Relaxed structures from a DFT study of B on Ge's site next to S on Ge's site in Ge (Fd-3m)

They can include metastable forms and reference structures, such as a clean host or a free molecule. Learned potentials proposed many of the starting structures, and made any amorphous part.

A periodic cell (BGe254S, net moment 1 μB), relaxed in r2SCAN:
256
Lattice="-11.352 11.352 11.352 11.352 -11.352 11.352 11.352 11.352 -11.352" pbc="T T T"
Ge 8.505 14.188 -8.503
Ge 7.098 7.091 -7.09
Ge 9.935 9.919 -7.103
Ge 7.08 12.77 -7.079
Ge 8.517 5.672 -5.672
Ge 5.675 8.514 -5.674
Ge 11.353 8.491 -5.693
Ge 8.509 11.342 -5.679
Ge 5.649 14.186 -5.651
Ge 7.096 4.258 -4.253
Ge 4.255 7.099 -4.251
Ge 9.93 7.096 -4.254
Ge 15.607 7.09 -4.26
Ge 7.084 9.938 -4.251
Ge 12.771 9.921 -4.266
Ge 9.929 12.765 -4.259
Ge 7.088 15.607 -4.253
Ge 8.518 2.839 -2.837
Ge 14.188 2.836 -2.838
Ge 5.673 5.677 -2.835
Ge 11.352 5.676 -2.838
Ge 17.025 5.674 -2.839
Ge 2.835 8.52 -2.83
Ge 8.507 8.517 -2.837
Ge 11.35 11.343 -2.844
Ge 5.657 11.36 -2.832
Ge 8.508 14.186 -2.837
Ge 5.667 17.022 -2.832
Ge 1.422 1.42 -1.417
Ge 7.098 1.421 -1.418
Ge 18.446 1.419 -1.419
Ge 4.256 4.258 -1.416
Ge 9.932 4.261 -1.417
Ge 15.608 4.255 -1.419
Ge 1.415 7.097 -1.415
Ge 7.075 7.113 -1.415
Ge 12.772 7.095 -1.417
Ge 9.928 9.934 -1.418
Ge 4.203 9.983 -1.409
Ge 7.084 12.774 -1.416
Ge 4.236 15.609 -1.419
Ge 1.436 18.45 -1.423
Ge 2.839 -0.002 0.003
Ge 19.867 0.002 0.001
Ge 0.002 2.838 0.005
Ge 5.675 2.837 0.001
Ge 11.354 2.833 0
Ge 17.027 2.837 0.002
Ge 2.836 5.676 0.003
Ge 8.504 5.685 -0.001
Ge 14.196 5.68 0.001
Ge 0.001 8.52 0.005
Ge 5.642 8.544 -0.002
Ge 11.349 8.514 -0.001
Ge 2.754 11.428 -0.004
Ge 8.508 11.355 -0.001
Ge 5.658 14.19 0.001
Ge 2.761 16.958 0.007
Ge 1.209 15.436 1.235
Ge -1.271 12.905 1.286
Ge 12.773 -1.423 1.421
Ge -1.422 1.42 1.426
Ge 4.259 1.418 1.424
Ge 9.93 1.412 1.418
Ge 15.611 1.414 1.42
Ge 1.427 4.256 1.43
Ge 7.094 4.258 1.419
Ge 12.774 4.256 1.419
Ge -1.415 7.095 1.419
Ge 4.252 7.099 1.421
Ge 9.929 7.096 1.418
Ge 1.416 9.946 1.425
Ge 7.085 9.937 1.418
Ge 12.768 9.933 1.418
Ge 4.234 12.771 1.419
Ge 7.084 15.606 1.416
Ge -1.375 18.419 1.423
Ge 4.208 18.405 1.407
Ge 1.419 21.28 1.421
Ge 8.509 -2.835 2.849
Ge 14.193 -2.838 2.842
Ge 0.001 -0.003 2.838
Ge 5.674 -0.004 2.843
Ge 11.353 0 2.841
Ge 17.026 -0.005 2.843
Ge 8.515 2.838 2.836
Ge 14.191 2.835 2.84
Ge 0 5.674 2.842
Ge 5.677 5.679 2.838
Ge 11.353 5.677 2.835
Ge -2.832 8.512 2.843
Ge 2.833 8.518 2.836
Ge 8.51 8.518 2.835
Ge -0.011 11.394 2.796
Ge 5.665 11.356 2.834
Ge -2.777 14.151 2.812
Ge 2.754 14.195 2.762
Ge 8.507 14.192 2.836
Ge 0.021 16.953 2.8
Ge 5.657 17.023 2.831
Ge 2.832 19.853 2.836
Ge 2.853 2.837 2.856
Ge 9.929 9.947 4.243
Ge -1.413 9.959 4.231
Ge -4.229 12.764 4.242
Ge 1.416 12.766 4.245
Ge 4.203 15.6 4.208
Ge 1.414 18.411 4.23
Ge 12.771 -4.248 4.269
Ge 4.253 -1.427 4.256
Ge 9.935 -1.411 4.271
Ge 15.605 -1.417 4.265
Ge 1.421 1.417 4.261
Ge 7.102 1.418 4.261
Ge 12.771 1.418 4.262
Ge -1.421 4.256 4.261
Ge 4.283 4.26 4.282
Ge 9.936 4.255 4.255
Ge 15.615 4.256 4.253
Ge -4.254 7.094 4.258
Ge 1.419 7.097 4.258
Ge 7.093 7.097 4.257
Ge 12.775 7.097 4.251
Ge 4.253 9.934 4.257
Ge 7.085 12.772 4.253
Ge -1.425 15.605 4.256
Ge 5.642 14.192 5.646
Ge 14.192 -5.674 5.679
Ge 5.675 -2.84 5.676
Ge 11.353 -2.821 5.7
Ge 2.842 -0.003 5.677
Ge 8.514 0.016 5.697
Ge 14.184 0.002 5.69
Ge -0.002 2.835 5.678
Ge 5.719 2.833 5.714
Ge 11.36 2.85 5.68
Ge -2.842 5.673 5.68
Ge 2.839 5.675 5.679
Ge 8.529 5.686 5.671
Ge 14.198 5.683 5.668
Ge -5.672 8.514 5.677
Ge -0.002 8.529 5.662
Ge 5.675 8.515 5.675
Ge 11.365 8.535 5.655
Ge -2.832 11.347 5.678
Ge 2.833 11.354 5.673
Ge 8.51 11.355 5.673
Ge -5.656 14.188 5.664
Ge 0.001 14.185 5.67
Ge 2.835 17.021 5.67
Ge 12.772 -7.096 7.095
Ge 9.93 -4.26 7.095
Ge 7.099 -1.424 7.099
Ge 12.766 -1.392 7.132
Ge 4.263 1.419 7.102
Ge 9.977 1.415 7.123
Ge 15.56 1.431 7.137
Ge 1.417 4.257 7.096
Ge 7.153 4.281 7.15
Ge 12.788 4.261 7.092
Ge -7.091 7.096 7.095
Ge -1.421 7.104 7.086
Ge 4.259 7.096 7.095
Ge 9.941 7.12 7.07
Ge -4.254 9.932 7.096
Ge 1.419 9.933 7.093
Ge 7.093 9.933 7.094
Ge -7.083 12.773 7.088
Ge -1.415 12.771 7.095
Ge 4.252 12.77 7.091
Ge 9.929 12.772 7.094
Ge 1.415 15.605 7.093
Ge 7.075 15.606 7.077
Ge 11.352 -5.676 8.515
Ge 2.84 -2.841 8.513
Ge 8.517 -2.842 8.518
Ge 5.68 -0.004 8.514
Ge 2.836 2.835 8.515
Ge -0.003 5.682 8.508
Ge 5.671 5.67 8.521
Ge 11.404 5.739 8.451
Ge -8.506 8.522 8.507
Ge -2.842 8.511 8.517
Ge 2.839 8.511 8.515
Ge 8.529 8.519 8.505
Ge 0 11.349 8.516
Ge -5.67 11.354 8.514
Ge 5.677 11.352 8.512
Ge -8.508 14.189 8.511
Ge 8.504 14.192 8.506
Ge 11.373 0.038 8.589
Ge 8.533 2.775 8.587
Ge 14.113 2.831 8.585
Ge 9.932 -7.097 9.929
Ge 7.096 -4.261 9.933
Ge 4.26 -1.422 9.938
Ge 9.927 -1.418 9.937
Ge 1.415 1.415 9.931
Ge -1.423 4.263 9.928
Ge 4.253 4.25 9.94
Ge 7.153 7.041 9.909
Ge -4.264 7.091 9.936
Ge 1.417 7.094 9.934
Ge -7.089 9.938 9.934
Ge -1.421 9.93 9.935
Ge 4.283 9.908 9.931
Ge 9.936 9.936 9.936
Ge 1.427 12.76 9.934
Ge 7.09 1.381 9.989
Ge 12.561 1.603 10.106
S 10.045 3.965 10.225
Ge -0.002 2.845 11.346
Ge 11.36 8.51 11.34
Ge 8.518 -5.677 11.352
Ge 5.696 -2.826 11.355
Ge 2.835 -0.003 11.351
Ge 8.575 0.026 11.391
Ge 5.662 2.827 11.363
B 11.268 2.809 11.381
Ge 8.533 5.604 11.415
Ge -2.844 5.675 11.356
Ge 2.836 5.676 11.355
Ge -5.703 8.489 11.356
Ge -0.002 8.513 11.355
Ge 5.718 8.476 11.357
Ge -2.847 11.341 11.355
Ge 2.853 11.334 11.353
Ge 7.098 -7.096 12.77
Ge 4.269 -4.25 12.769
Ge 7.123 -1.404 12.778
Ge -1.424 1.427 12.764
Ge 4.248 1.408 12.782
Ge 7.09 4.202 12.809
Ge 1.415 4.26 12.775
Ge -1.423 7.098 12.777
Ge 4.263 7.089 12.772
Ge -4.272 9.917 12.773
Ge 7.102 9.929 12.772
Ge 5.682 -5.676 14.188
Ge 2.843 -2.835 14.185
Ge -0.001 0.011 14.18
Ge 5.684 -0.003 14.194
Ge 2.835 2.84 14.193
Ge -0.002 5.683 14.199
Ge 5.68 5.676 14.194
Ge 8.514 8.493 14.175
Ge 4.26 -1.42 15.61
Ge 1.416 1.42 15.61
Ge -1.424 4.257 15.609
Ge 4.26 4.253 15.612
Ge -4.268 7.089 15.604
Ge 2.843 0.005 17.026
Ge -0.003 2.839 17.028
Ge -2.845 5.675 17.025
Ge 1.423 -1.413 18.445
Ge 0.001 0.003 19.865
